Simulation summary

## CsPb2IF4 (space group No. 123)
DFT (r2SCAN) results
E_form: -2.33 eV atom⁻¹

## KBiCuCl6 (space group No. 5)
hybrid DFT (HSE06) results
computed energy band gap: 2.42 eV

## Cd(BF4)Br (space group No. 12)
r2SCAN+rVV10 shifted to the HSE06 gap results
threshold energy for direct absorption of 1 per micrometer: 4.73 eV
computed onset energy in excess of the band gap Eg: 0.04 eV
threshold energy for direct absorption of 10 per micrometer: 5.42 eV
linear absorption coefficient (direct transitions, 589 nm): 0.00 per μm
η_max of an ideal 0.5 μm thick solar cell (direct transitions only): 0.0 %

## Sc12Cu6In (space group No. 204)
DFT (r2SCAN) results
reflectivity (450 nm): 50 %
reflectivity (550 nm): 58 %
reflectivity (633 nm): 60 %
reflectivity (650 nm): 61 %

## HgZn2S3 (space group No. 43)
DFT (r2SCAN) results
dE_g/dP: 41.5 meV/GPa
computed derivative of the band gap with respect to ln V: -2.95 eV
computed dE_g^dir/d ln V: -2.95 eV
bulk modulus: 71.1 GPa

## Ce2CuSbS5 (space group No. 46)
DFT (r2SCAN) results
net magnetization: 0.00 Bohr magnetons per atom

## Fr6BaCl8 (space group Fm-3m)
r2SCAN+rVV10 results
me*: 0.42 m_e

## CeCoGe3 (space group I4mm)
DFT (r2SCAN) results
main component Vzz of the EFG tensor at Co: -2.66 ×10²¹ V/m²
cobalt electric field gradient (EFG) asymmetry parameter: 0.02
abs(CQ) for Co: 27.0 MHz
position of the highest-frequency peak in the cobalt NQR spectrum: 5.79 MHz